Simulation summary

When Fe2CaO4 [Cmcm] (uniaxially strained by -2% along [001]) is calculated with rigid-ion Morse (force field) (remark: doubtful: it relaxed to a cell whose proportions differ from the given one's by over 8%), the elastic strain energy is 3.252 meV/atom and the uniaxial stress σ (positive in tension) is -5.118 GPa.